DFT results

With DFT-PBE, we obtain for cubic GeTiO3 (P = 3 GPa) a lattice parameter a of 3.862 Å, a mass per unit volume of 4.858 g/cm^3, a mean nearest-neighbour distance of 2.091 Å and an avg. NN distance at the Ge site (12 neighbors) of 2.731 Å.

With DFT-PBE, we obtain for ordered Ge1.5Si1.5N4 [Cc, No. 9] (under biaxial strain of -0.75% in the (001) plane) a lattice parameter a of 8.019 Å, a b of 13.83 Å, a unit cell dimension c of 5.852 Å, a mass per unit volume of 4.240 g/cm^3, a mean nearest-neighbour distance of 1.761 Å and a minimum first-shell distance around Si of 1.725 Å.

With DFT-PBEsol, we obtain for Ruddlesden-Popper Sr2SnO4 [I4/mmm, No. 139] (under biaxial strain of -0.5% in the (001) plane) a lattice parameter a of 4.043 Å, a unit cell dimension c of 12.60 Å, a mass per unit volume of 5.773 g/cm^3, a mean nearest-neighbour distance of 2.139 Å, a minimum first-shell distance around Sr of 2.385 Å and a distance from Sr to its farthest first-shell neighbor of 2.385 Å. Experimentally, unstrained Sr2SnO4 (K2NiF4 type, I4/mmm) has a = 4.052, c = 12.58 Å.

Calculations on WHfS2Te2 [P-6m2, No. 187] (under biaxial strain of -1% in the (0001) plane) with rev-vdW-DF2 yield a lattice parameter a of 3.487 Å, a unit cell dimension c of 13.16 Å, a mass per unit volume of 8.167 g/cm^3, a mean nearest-neighbour distance of 2.644 Å, a minimum first-shell distance around Hf of 2.556 Å and a distance from Hf to its farthest first-shell neighbor of 2.556 Å.

With DFT-r2SCAN, we obtain for Pt4GeSi3 [Pmc21] a lattice parameter a of 3.623 Å, a b of 12.04 Å, a unit cell dimension c of 5.668 Å, a mass per unit volume of 12.59 g/cm^3, a mean nearest-neighbour distance of 2.429 Å and a minimum first-shell distance around Ge of 2.489 Å.

Calculations on FeCoNi2 [Pmm2, No. 25] with DFT-PBEsol yield a lattice parameter a of 3.474 Å, a b of 3.503 Å, a unit cell dimension c of 10.42 Å, a mass per unit volume of 9.118 g/cm^3, a mean nearest-neighbour distance of 2.447 Å and a minimum first-shell distance around Co of 2.434 Å.

With DFT-PBE, we obtain for SrSn2Si2 [P-3m1, No. 164] (under uniaxial strain of +1.5% in the [0001] direction) a lattice parameter a of 4.743 Å, a unit cell dimension c of 7.088 Å, a mass per unit volume of 4.583 g/cm^3, a mean nearest-neighbour distance of 2.845 Å, a minimum first-shell distance around Sn of 2.727 Å and a distance from Sn to its farthest first-shell neighbor of 2.808 Å.

With DFT-PBEsol, we obtain for Ge3Si11 [R3m, No. 160] (under uniaxial strain of +1% in the [0001] direction) a lattice parameter a of 3.869 Å, a unit cell dimension c of 67.03 Å, a mass per unit volume of 3.020 g/cm^3, a mean nearest-neighbour distance of 2.372 Å, a minimum first-shell distance around Ge of 2.383 Å and a distance from Ge to its farthest first-shell neighbor of 2.461 Å.

Calculations on rhombohedral Sb [R-3m] (at 1 GPa) with DFT-PBEsol yield a lattice parameter a of 4.307 Å, a unit cell dimension c of 10.92 Å, a mass per unit volume of 6.913 g/cm^3, a mean nearest-neighbour distance of 2.924 Å, a minimum first-shell distance around Sb of 2.924 Å and a distance from Sb to its farthest first-shell neighbor of 2.924 Å. In experiments on Sb (A7, R-3m) at ambient pressure, a = 4.307, c = 11.273 Å (299 K). In experiments on Sb (R-3m) at ambient pressure, the density is 6691 kg/m³ (293 K).

Calculations on Ti3GeO8 [Pm, No. 6] (under uniaxial strain of -1% in the [010] direction) with DFT-PBEsol yield a lattice parameter a of 5.780 Å, a b of 3.689 Å, a unit cell dimension c of 8.918 Å, a mass per unit volume of 3.007 g/cm^3, a mean nearest-neighbour distance of 1.817 Å and a minimum first-shell distance around Ge of 1.753 Å.

Calculations on NaFeV2O7 [P2/c, No. 13] with PBE+U yield a lattice parameter a of 8.900 Å, a b of 4.992 Å, a unit cell dimension c of 6.961 Å and a β angle of the conventional unit cell of 112.4 °.

Calculations on HfTi2VO8 [P2/m, No. 10] with DFT-PBEsol yield a lattice parameter a of 4.618 Å, a b of 3.002 Å, a unit cell dimension c of 9.253 Å, a mass per unit volume of 5.866 g/cm^3, a mean nearest-neighbour distance of 1.952 Å and a β angle of the conventional unit cell of 90.09 °.

With DFT-PBE, we obtain for a freestanding sheet of W2MoS5Se a lattice parameter a of 3.210 Å, a b of 16.66 Å, a mean nearest-neighbour distance of 2.427 Å and a thickness between the outermost atoms of 3.317 Å.

With DFT (LDA), we obtain for MoOF2 [P4/mmm, No. 123] (P = 3 GPa) (remark: doubtful) a lattice parameter a of 3.948 Å, a unit cell dimension c of 3.710 Å, a mean nearest-neighbour distance of 1.915 Å and an avg. NN distance at the Mo site (6 neighbors) of 1.935 Å.

Calculations on Be2Y2MnO7 [P-42_1m, No. 113] with PBE+U yield a lattice parameter a of 7.376 Å and a unit cell dimension c of 4.914 Å.

With DFT-PBEsol, we obtain for ordered Cd0.25Zn0.75S [P3m1, No. 156] a lattice parameter a of 3.855 Å, a unit cell dimension c of 12.74 Å, a mass per unit volume of 4.424 g/cm^3 and a mean nearest-neighbour distance of 2.339 Å.